Calculated properties

monoclinic NbTeI3 (P2/c, monoclinic) was studied in HSE06, where its computed least direct gap equals 1.27 eV.
Within r2SCAN, trigonal TiIr3Te6 (P-31c, trigonal) is found to have a largest atomic moment of 0.92 μB, a magnetisation of 0.06 T, a size of the spin polarisation at Fermi level of 82 % and a lead of parallel spins over the best other order of 9 meV per magnetic atom.